[RPBE] B diffusion along the coincidence interface of Rh(111) with TiN(001), matched at 16:11 surface cells, rotated by 4.3°, TiN strained by 2.4% and -0.8% (remark: the same calculation in r2SCAN missed its lab check; an idealized interface): E_segr vs the solute in its ground-state site in bulk Rh (<0 = bound) = -1.03 eV
[RPBE] Mg grain-boundary diffusion in fcc Rh along the Σ5 (310)[001] symmetric tilt boundary (remark: the same calculation in r2SCAN missed its lab check): E_segr vs the solute in its ground-state site in bulk Rh (<0 = bound) = -0.50 eV
[DFT-PBEsol] Al diffusion along the coincidence interface of Rh(111) with Si-terminated 3C-SiC(111), matched at 4:3 surface cells, rotated by 30°, SiC strained by 0.7% and 0.7% (remark: the same calculation in r2SCAN missed its lab check; an idealized interface): E_segr vs the solute in its ground-state site in bulk Rh (<0 = bound) = -0.08 eV
[RPBE] Re diffusion along the coincidence interface of Rh(111) with Al-terminated α-Al2O3(0001), matched at 3:1 surface cells, rotated by 30°, Al2O3 strained by -2.2% and -2.2% (remark: the same calculation in r2SCAN missed its lab check; an idealized interface; not relaxed in its magnetic state; the cell's two interfaces act on each other across the thin layer): E_segr vs the solute in its ground-state site in bulk Rh (<0 = bound) = -0.25 eV